Task: estimate the PET-MAD-S 1.6 (machine-learned potential) result for CuAgSb2S4 [Pmn21].
Answer: bulk modulus 38 GPa

Q: What does DFT-r2SCAN give for a neutral Bi-on-Te antisite (site 1 of 3) in Sn4BiTe5 [R-3m] (30-atom cell, from the pure elements)?
A: The formation energy is 0.42 eV.

Task: estimate the rev-vdW-DF2 result for a (001)-oriented surface of intermetallic MgPd2 [Pnma] (16.2 Å film).
Answer: calculated band gap 0.00 eV

Task: estimate the r2SCAN+SOC result for intermetallic TiW7 [P-4m2].
Answer: density of states within about 0.4 eV of the Fermi level 0.602 states/eV per atom

Task: estimate the HSEsol result for the neutral N vacancy (next to 3 Mo, 1 Ta and 2 W) in TaWMo2N4 (tantalum tungsten molybdenum nitride) [C2] (24-atom cell).
Answer: density of states within about 0.4 eV of the Fermi level 0.300 states/eV per atom

Task: estimate the HISS result for a (11-20)-oriented surface of Ta4SnC2As [P-6m2] (8.1 Å film) (remark: doubtful: it includes the strain energy of another functional's geometry).
Answer: surface energy 2.42 J/m2

Task: estimate the HISS result for the (101) surface of Mg4Au5Al [P4/mmm] (12.7 Å film) (remark: doubtful: it includes the strain energy of another functional's geometry).
Answer: surface energy 1.15 J/m2

Task: estimate the HISS result for trinickel silicide [I4/mmm].
Answer: density of states within about 0.4 eV of the Fermi level 0.479 states/eV per atom

Q: What does HISS give for a (11-20)-oriented surface of intermetallic Ba2PtCu [R3m] (8.9 Å film) (remark: doubtful: it includes the strain energy of another functional's geometry)?
A: The surface energy is 0.52 J/m2.

In the lab, ZnTe (F-43m) shows an electron affinity of 3.5 eV (approximate value).
Task: estimate the HSEsol result for the (010) surface of ZnTe [Pmmn] (19.8 Å film).
Answer: electron affinity 3.46 eV

Task: estimate the DFT-HSE06 result for a (10-11)-oriented surface of zinc metagermanate ilmenite (16.5 Å film).
Answer: calculated band gap 3.62 eV

Q: What does DFT (LDA) give for Zn substituting for Al (site 2 of 3) in InGaAl3N5 (indium gallium aluminum nitride) [Cm] (1 in 9) (remark: doubtful: it includes the strain energy of another functional's geometry)?
A: The substitution energy is 4.35 eV.